Task: estimate the r²SCAN result for TaPtTl [F-43m].
Answer: average volume per atom 20.6 Å³/atom

Q: What does r²SCAN give for Ca3Al2Te6 [R3] (-1% biaxial strain in the (0001) plane) (remark: doubtful: it relaxed to a cell whose proportions differ from the given one's by over 8%)?
A: The average volume per atom is 40.5 Å³/atom.

Task: estimate the GGA-PBEsol result for Al8P4As3Sb [P3m1].
Answer: average volume per atom 22.3 Å³/atom

Q: What does GGA-PBEsol give for RhPd2Sn [P4/mmm]?
A: The average volume per atom is 15.4 Å³/atom.